Computed values

Calculations on the aqueous half-reaction [CeF3(H2O)5]⁺ + e⁻ → [CeF3(H2O)4] + H2O with ωB97M-V/SMD//B3LYP-D4 with 12 explicit outer waters (remark: the method's mean absolute error on like measurements is 0.19 V) yield a standard reduction potential vs. SHE of 1.22 V.

Calculations on a C atom occupying an O lattice site next to a Sr atom occupying a Hf lattice site in HfZrO$_{4}$ (HZO) in Pc (polar orthorhombic phase, Hf and Zr in alternate (001) planes, charge +1, spin 1/2, on the O site with 2 Hf and 2 Zr at a mean 2.19 Å, about C1 symmetry, nucleus: Sr with 7 O at 2.26 to 3.08 Å, part of the defect, 3.13 Å from the atom with the most spin) with DD-PBE0 on HSE06 geometries (remark: this charge is never the stable one) yield a nuclear quadrupole coupling constant of ⁸⁷Sr of 103 MHz and a Voronoi atomic spin population ρ of -0.001 electrons.

With DFT-HSE06, we obtain for nitrogen on the oxygen site near the interface of a-HfO$_{2}$ on a-In$_{3}$GaZn$_{2}$O$_{8}$ (interface 1, depth 2.6 Å into a-In$_{3}$GaZn$_{2}$O$_{8}$, CN(In) = 3, CN(Zn) = 1) (remark: one site in one model; a metastable level; the glass itself may hold the carrier; includes a wider rearrangement of the stack; not converged with the cell's size; its depth differs with its charge; this method missed its lab check) an ε(+4/+3) − E$_{VBM}$, a-In$_{3}$GaZn$_{2}$O$_{8}$ of 2.08 eV, an E$_{C}$ − E$_{t}$ (+4/+3, a-In$_{3}$GaZn$_{2}$O$_{8}$) of 0.18 eV, an ε(+4/+3) − E$_{VBM}$, a-HfO$_{2}$ of 2.39 eV, an E$_{C}$ − E$_{t}$ (+4/+3, a-HfO$_{2}$) of 3.16 eV, an ε(+3/+2) − E$_{VBM}$, a-In$_{3}$GaZn$_{2}$O$_{8}$ of 2.20 eV and an E$_{C}$ − E$_{t}$ (+3/+2, a-In$_{3}$GaZn$_{2}$O$_{8}$) of 0.07 eV.

Calculations on loss of one H atom from adsorbed CH$_{2}$CHCCH to the surface, forming CHCHCCH* and H*, on Al-terminated NiAl(100) with harmonic transition-state theory on rev-vdW-DF2 (remark: this method missed its lab check on barriers) yield a log10 k$_{fwd}$ (s⁻¹) at 200 °C of 2.6, a log10 k$_{fwd}$ (s⁻¹) at 300 °C of 4.5, a log10 k$_{fwd}$ (s⁻¹) at 400 °C of 5.9, a log10 of the backward rate constant in site⁻¹ s⁻¹ at 300 °C and unit coverages of 3.6 and a log10 γ at 300 °C, γ = reaction probability per gas-surface collision of 0.0.

With DFT-r2SCAN, we obtain for an additional H atom in a-Ta$_{50}$Si$_{20}$N$_{30}$ (single cell, lowest-energy site, Ta neighbors at 1.91, 1.97, 2.00 and 2.05 Å) (remark: a learned potential made the glass) a Bader effective charge of H of -0.64 e, an estimated hydrogen partial volume v_H of 1.9 Å3 and a largest single-atom displacement in the host matrix (species: Ta) of 0.10 Å.

Calculations on Ga-vacancy defect near the interface of a pseudomorphically strained Al$_{0.5}$Ga$_{0.5}$N epilayer on GaN(0001) (1.0 Å into Al$_{0.5}$Ga$_{0.5}$N from interface 2, the N-polarity (000$\bar{1}$) surface of GaN adjoining Al$_{0.5}$Ga$_{0.5}$N, 4 N first neighbours) with HISS (remark: one site in one model; a metastable level in HSE06; the defect moves or rebonds away from this site; the same calculation in HSE06 missed its lab check) yield an energy of the +3/+2 transition level relative to the valence-band edge of GaN of 1.25 eV.

Calculations on the gas-phase protolysis RuCl3I + HI → RuCl2I2 + HCl with ωB97X-D3(BJ) yield a length of the reacting H–I bond in the second reactant of 1.61 Å and a Mayer bond order of the reacting H-I bond in the second reactant of 0.99.

With RPBE on r2SCAN+rVV10 geometries, we obtain for a shorted capacitor of monoclinic (P21/c) HfO2 (001) between RuAl(110) electrodes (8 cation planes thick, clamped to the polar phase's lattice, twofold axis a along the polar phase's long axis, CsCl-type RuAl strained to fit the film, abrupt single-domain model) (remark: not checked against measurements) an absolute value of the out-of-plane field E$_{z}$ in the film of 0.3 MV/cm.

With DD-RSH-CAM, we obtain for Pt in an interstitial position in AlGa$_{3}$P$_{4}$ in P$\bar{4}$3m (alloy with an ordered atomic arrangement) (remark: a lower state may be missing; a charge may not be stable; this method missed its lab check) a highest thermodynamically stable charge state of 2 e.

With RPBE//rev-vdW-DF2, we obtain for the CH$_{3}$C + O → CH$_{2}$C + OH reaction with all species adsorbed on Rh(100) an E$_{act}$ vs. separately adsorbed reactants of 1.40 eV.

With r2SCAN on HSE06 geometries, we obtain for a N atom occupying an O lattice site next to a N atom occupying an O lattice site in hexagonal lanthanum oxide (charge +1, spin 1/2, on the O site with 6 La at a mean 2.73 Å and the O site with 4 La at a mean 2.39 Å, about Cs symmetry, nucleus: N with 1 N at 1.36 Å and 6 La at 2.65 to 2.94 Å, part of the defect and with the most spin) (remark: this charge is never the stable one; in a test radical the isotropic part was over 25% off the all-electron value) a ¹⁴N Fermi contact hyperfine constant of 26.1 MHz and a ¹⁴N dipolar HFCC A$_{dip}$ (A∥ = A$_{iso}$ + 2A_dip) of 22.0 MHz.

With harmonic transition-state theory on r2SCAN+rVV10//rev-vdW-DF2, we obtain for the reaction CHC* → C2* + H* on Ru/Si-terminated CsCl-type RuSi(110) precovered with 14.4 Si per nm² (supercell area of 0.97 nm²) (remark: the same calculation in rev-vdW-DF2 missed its lab check on clean surfaces' barriers; the surface itself rearranges; the barrier may be too high, as the path starts above the reactants' lowest state) a log10 of the backward rate constant in site⁻¹ s⁻¹ at 300 °C and unit coverages of 2.3.